Computed values

A neutral V(S) center (site 1 of 2) in TiS2 (space group No. 87) (36-atom supercell) was studied in DFT (r2SCAN), where its average outward relaxation of the first-neighbor shell around the defect equals 0.366 Å and its maximum atomic displacement in the host lattice equals 0.412 Å.
CaCuBi (space group F-43m) was studied in DFT (PBEsol), where its E_f equals -0.5 eV atom⁻¹.
Si substituting for C (6-fold site) in Cr3C2 (space group Cmcm) (1 in 12) was studied in DFT (PBEsol), where its substitution energy E_sub equals 3.7 eV.
Within DFT (PBEsol), Pb3SnSe2Te2 (space group No. 8) (remark: doubtful: the gap is so narrow that the bands may be inverted) is found to have a harmonic mean of the directional hole effective masses of 0.083 m_e.
Within DFT (r2SCAN), a neutral Ar(i) center in La2FeIr4Ge3 (space group No. 115) (30-atom supercell) (remark: not the ground state) is found to have an electronic density of states near the Fermi level (within about 0.4 eV) of 0.469 states/eV per atom, a spin polarization near the Fermi level of -14.24 %, a net μ_spin per cell of 8.987 μ_B and a max. atomic spin moment m_s of 3.170 μ_B.
BiSb3S2Se2Te2 (space group Pm) was studied in PET-OMat-S+D3(BJ) (machine-learned potential), where its volume per atom equals 28 Å³ per atom.
A neutral W(Mo) center (next to 1 Mo and 7 W) in TaW8Mo3 (space group No. 12) (36-site supercell, all Δμ = 0 relative to the elemental phases) was studied in r²SCAN+SOC (remark: doubtful: it includes the strain energy of another functional's geometry), where its ΔE_f equals 0.0 eV.
A neutral V(Pb) center (site 2 of 4) in Pb6SeTe5 (space group No. 47) (24-atom supercell) was studied in DFT (PBEsol), where its calculated widest band gap in the vicinity of the Fermi level equals 0.435 eV and its calculated energy gap between occupied and unoccupied states equals 0.000 eV.
monoclinic FeAsO4 (space group P21/c) was studied in r²SCAN+rVV10 (remark: not the ground state), where its calculated band-gap energy equals 1.8 eV.
In3Al3P2Sb4 (space group No. 1) was studied in DFT (r2SCAN), where its lattice parameter a equals 4.315 Å, its lattice constant b equals 7.503 Å and its cell length c equals 11.51 Å.
Within PET-OMAD-S (machine-learned potential), a neutral V(Ge) center (site 1 of 4) in Sn3Ge4Se2Te5 (space group No. 8) (42-site supercell, all Δμ = 0 relative to the elemental phases) is found to have a ΔE_f of 0.1 eV.
Within DFT-LDA, a neutral Ga interstitial in Sc2GaAl5N8 (space group Cm) (32-atom cell) is found to have a calculated widest band gap in the vicinity of the Fermi level of 1.571 eV and a calculated energy gap between occupied and unoccupied states of 0.000 eV.
An Al(Sn) center in Zr5Sn3 (space group No. 193) (substituted fraction x = 1/12) was studied in hybrid DFT (HSE06) (remark: doubtful: it includes the strain energy of another functional's geometry), where its substitution energy E_sub equals 0.5 eV.
A Nb(Pd) center in Pd (substituted fraction x = 1/27) was studied in OFR2 (remark: doubtful: it includes the strain energy of another functional's geometry), where its substitution energy E_sub equals -2.9 eV.
Within hybrid DFT (HSE06), a neutral V(Ge) center (site 1 of 4) in Sn3Ge4Si5 (space group No. 1) (24-site supercell, all Δμ = 0 relative to the elemental phases) (remark: doubtful: it includes the strain energy of another functional's geometry) is found to have a ΔE_f of 1.9 eV.
a CsScCdBr6(11-20) slab (space group No. 149) (7.0 Å thick) was studied in DFT (r2SCAN), where its calculated band-gap energy equals 3.6 eV.
Within DFT (PBEsol), a neutral Si vacancy (next to 5 Pt, 2 Si and 1 Ti) in TiPt3Si3Ge (space group Pm) (32-atom cell) is found to have an electronic density of states near the Fermi level (within about 0.4 eV) of 0.477 states/eV per atom.
Within rev-vdW-DF2, SnPb5O8 (space group No. 2) is found to have a volume per atom of 18 Å³ per atom.
A 2D slab of MnPtSe4 (space group No. 12) (2 layers thick) was studied in hybrid DFT (HSE06) (remark: not the ground state), where its calculated band-gap energy equals 0.0 eV.
Within DFT (PBEsol), an IrSb2(010) slab (space group No. 14) (9.8 Å thick) is found to have a γ_surf of 1.3 J/m2.
Within DFT (PBEsol), ScInTe2 (space group No. 160) is found to have a volume per atom of 29 Å³ per atom.
Within r²SCAN+D3(BJ)-ATM, a Hf4PdCu(110) slab (space group No. 123) (6.7 Å thick) is found to have a γ_surf of 2.2 J/m2.
A Lu(Sc) center in Sc2MnPd9 (space group No. 123) (substituted fraction x = 1/4) was studied in DFT (r2SCAN), where its lattice parameter a equals 3.969 Å, its cell length c equals 11.87 Å, its mean distance between the dopant and its 12 nearest neighbours equals 2.836 Å and its change in cell volume per atom equals 1.020 %.
Within DFT (PBEsol), a PdS(11-20) slab (space group No. 194) (7.2 Å thick) is found to have an average distance from each atom to its closest neighbor of 2.406 Å, a geometric slab thickness excluding atomic radii of 5.380 Å and a shortest nearest-neighbor distance of 2.376 Å.